Computed values

At the rev-vdW-DF2 level, the band of the bend of OH bonded to Si (mixed with the Si-O stretch of OH bonded to Si; motion of the slab's own bonds; one mode per cell) at the reacting site after the step O-H* + Si(nPr)Cl3 → O-Si(nPr)Cl2* + HCl on amorphous SiO$_{2}$ with 4.1 OH/nm² (cell area 1.5 nm²) (remark: such values missed their lab check in r2SCAN+rVV10; one small patch, and a learned potential made the glass; the product may have lower forms) shows a harmonic frequency of 943 cm-1.
According to HSE06 at r²SCAN's lattice, the Li–B complex ($\mathrm{Li_{i}}$–$\mathrm{B_{Si}}$) in diamond cubic Si (Fd-3m, No. 227) (charge 0, C3v symmetry, local vibrational mode: the highest of 2, mainly a stretch of Si-B) has a harmonic vibrational frequency (64-site supercell, single k-point) of 651 cm-1.